DFT results

Task: estimate the hybrid DFT (HSE06) result for the (112̄0) face of CaSnN₂ (R3̄m) (13.2 Å thick film).
Answer: ionization energy 4.38 eV

Q: What does DFT-PBEsol give for Al replacing Nb (Al$_{\mathrm{Nb}}$) in cation-ordered rocksalt Li$_3$NbO$_4$ (substituted fraction x = 1/4)?
A: The substitution energy is 4.95 eV.

Q: What does r2SCAN+SOC give for half-Heusler HfPtPb?
A: The effective mass of electrons is 1.42 m0.

Task: estimate the DFT (r2SCAN) result for Rh replacing Ir (Rh$_{\mathrm{Ir}}$) in LaCuIrGe$_2$ (I-4m2, no. 119) (substituted fraction x = 1/5).
Answer: density of states N(E) averaged over approximately E$_F$ ± 0.4 eV 0.610 states/eV per atom

Q: What does HISS give for Zr$_5$TiC$_6$ (100) (C2/m, no. 12) (13.8 Å thick film) (remark: doubtful: it includes the strain energy of another functional's geometry)?
A: The surface energy σ is 1.68 J/m^2.

Task: estimate the DFT (r2SCAN) result for ScAgSn (11-20) (P-6m2, no. 187) (4.7 Å thick film).
Answer: vacuum work function 4.33 eV

Q: What does HISS give for RuIrO$_4$ (Cmmm, no. 65)?
A: The density of states N(E) averaged over approximately E$_F$ ± 0.4 eV is 0.261 states/eV per atom.

Q: What does DFT-PBEsol give for a neutral Nb monovacancy (V$_{\mathrm{Nb}}$) in Ta$_2$NbRh$_2$Co$_7$ (P4mm, no. 99) (supercell of 48 atoms)?
A: The density of states N(E) averaged over approximately E$_F$ ± 0.4 eV is 1.204 states/eV per atom.

Task: estimate the r2SCAN+rVV10 result for Sc substituting for V in InVO4 (Cmcm) (1 in 6).
Answer: computed HOMO-LUMO energy gap ΔE$_{HL}$ 1.333 eV

Q: What does vdW-DF-C09 give for a neutral S monovacancy (v$_{\mathrm{S}}$) (site 2 of 5) in Hf$_2$TiV$_2$S$_{10}$ (P-3m1, no. 164) (45 atoms per supercell, pure elements as reference) (remark: doubtful: it includes the strain energy of another functional's geometry)?
A: The defect formation energy is 2.52 eV.

Q: What does DFT-PBEsol give for Zn replacing Al (Zn$_{\mathrm{Al}}$) (11-fold site) in epsilon-Fe$_5$Al$_8$ (substituted fraction x = 1/16)?
A: The substitution energy is 0.23 eV.

Q: What does hybrid DFT (HSE06) give for Ge replacing As (Ge$_{\mathrm{As}}$) in BaTiAs$_2$O$_8$ (C2/m, no. 12) (substituted fraction x = 1/8)?
A: The computed maximum gap around the Fermi energy is 2.279 eV, the computed HOMO-LUMO energy gap ΔE$_{HL}$ is 2.279 eV, the cell spin magnetic moment is 1 Bohr magnetons and the maximum spin magnetic moment on a single atom is 0.790 Bohr magnetons.